{"compound": "Rh", "space_group": "Fm-3m", "system": "Mn on Rh's site", "method": "RPBE + defect scattering theory", "remark": "the functionals differ widely", "residual resistivity in the dilute limit [μΩ cm per at.%]": 1.87}
{"compound": "the aqueous cleavage of the Ge-H bond of GeH2(GeH3)-H (a cluster model of germanium) by OH⁻", "system": "3 further explicit waters, etchant at 1 mol/L, direct path with no adduct", "method": "PBE0-D3(BJ)/SMD//B3LYP-D4", "remark": "this method missed its lab check; no saddle was found, so a constrained structure stands in for it", "Gibbs energy of the first transition state relative to the separated reactants (Ge-O forms, Ge-H breaks and H transfer, 25 °C) [kJ/mol]": 130.5}
{"compound": "Ti interstitial impurity inside a free-standing trigonal-prismatic (2H) WSe2 monolayer", "method": "r²SCAN+rVV10", "remark": "the same atoms are lower as another defect; not checked against measurements", "formation energy when neutral (from hcp Ti) [eV]": 3.12}
{"compound": "amorphous InGaZnO4 of low density (5.53 g/cm³)", "system": "O atom (bonded to 1 In, 1 Ga and 1 Zn at 1.82 to 2.05 Å), defect-free, quenched sample 4", "method": "r²SCAN with semicore states", "remark": "such values missed their lab check; a learned potential made the glass", "quadrupole coupling C_Q of ¹⁷O [MHz]": 3.96}